Calculated properties

| Formula | Space group | System | experiment | Method | Remark | Result |
|---|---|---|---|---|---|---|
| TaWCN | Pmm2 | - | - | PET-MAD-S 1.6 (machine-learned potential) | - | volume 10.7 A^3/atom |
| TiWTaC3 | C2/c | - | - | GGA-PBEsol | - | density 12.00 g/cm3; average nearest-neighbor distance 2.162 Å; length of lattice vector a 5.330 Å; b lattice parameter 9.258 Å; lattice constant c 5.339 Å; ∠(a, c) of the conventional cell 109.5 degrees |
| iron palladium | Pm-3m | P = 1.5 GPa | FePd (P4/mmm) at ambient pressure: ordered moment = 2.9 μB (for Fe, neutron diffraction) | r²SCAN | not the ground state | near-Fermi-level density of states (DOS, window half-width ≈ 0.2 eV) 1.048 states/eV per atom; mean Fermi velocity ⟨vF⟩ 3.348 10⁵ m/s; electron spin polarization in an energy window around EF -76.64 %; highest spin magnetic moment among all atomic sites 3.293 μ_B |
| SnSiTe | P4/nmm | (001) biaxial strain, ε = +2.4% | - | LAK | - | near-Fermi-level density of states (DOS, window half-width ≈ 0.2 eV) 0.368 states/eV per atom |
| clausthalite (lead(II) selenide) | - | - | band gap = 0.27 eV (cubic, 300 K) | GW (G₀W₀@PBE) | - | calculated Eg 0.78 eV |
| Y2SrTiO6 | R32 | - | - | MACE-MPA-0+D3(BJ) (machine-learned potential) | - | volume 15.0 A^3/atom |
| famatinite-type Ga3AlAs4 | - | uniaxial strain ∥ [100]: +1% | Ga0.75Al0.25As (alloy, F-43m): band gap = 1.81 eV (film, 300 K, direct, reflectivity) | HSE06@PBE | - | calculated direct band gap 1.431 eV |
| RbWP2F | P4/mmm | - | - | r²SCAN | - | E_form -0.64 eV atom⁻¹ |